DFT results

r2SCAN+rVV10 predicts that orthorhombic As1 Nb2 P3 Ta2 (space group Pmm2) (+2.4% uniaxial strain along [100]) (remark: doubtful: the k-mesh, or the interpolation on it, may be too coarse) has a density of states within about 0.2 eV of the Fermi energy of 0.107 states/eV per atom.
PBE gives tetragonal La1 Na1 O6 Ta2 (space group P4/mmm) a density of states within about 0.2 eV of the Fermi energy of 0.272 states/eV per atom.
WC predicts that hexagonal Hf1 N2 W1 (space group P-6m2) (-2.4% uniaxial strain along [0001], other dimensions held) has a density of states within about 0.2 eV of the Fermi energy of 0.370 states/eV per atom.
r2SCAN+rVV10 predicts that trigonal Nb1 S2 Se2 W1 (space group P3m1) has a density of states within about 0.2 eV of the Fermi energy of 0.448 states/eV per atom.
PBEsol predicts that rhombohedral N5 Nb3 Ru2 (space group R-3m) (at 12 GPa) has a density of states within about 0.2 eV of the Fermi energy of 0.354 states/eV per atom.
PBE predicts that HfZr2WC4 (space group Cm) (-0.5% uniaxial strain along [001]) has a density of states within about 0.2 eV of the Fermi energy of 0.292 states/eV per atom.
RPBE gives La2RuAlO6 (space group P4/mmm) a density of states within about 0.2 eV of the Fermi energy of 0.297 states/eV per atom and a spin polarization near EF of -24.15 %.
r2SCAN+rVV10 predicts that hexagonal C1 Pb2 Si1 (space group P-6m2) has a density of states within about 0.2 eV of the Fermi energy of 0.525 states/eV per atom and a mean Fermi velocity ⟨vF⟩ of 3.555 10⁵ m/s.